La2NiP2 (P63/mmc) was studied in Meep, on r2SCAN, where its wire-grid extinction ratio (ER) at λ = 248 nm equals 32.7 dB and its wire-grid polarizer transmittance at 248 nm equals 44 %.

Within Meep, on r2SCAN, Sc2WC2N (P-3m1, #164) (gap: HSE06, wavelength: 248, period: 100, width: 30, height: 150) is found to have a wire-grid extinction ratio (ER) at λ = 248 nm of 42.3 dB and a wire-grid polarizer transmittance at 248 nm of 40 %.

Within Meep, on r2SCAN+D4, Hf4AsN4Br2 (P63/mmc) is found to have a wire-grid extinction ratio (ER) at λ = 248 nm of 44.9 dB.

Within Meep, on r2SCAN+rVV10 with the gap of HSE06, KInTe2 (I4/mcm, #140) is found to have a wire-grid extinction ratio (ER) at λ = 248 nm of 44.9 dB and a wire-grid polarizer transmittance at 248 nm of 39 %.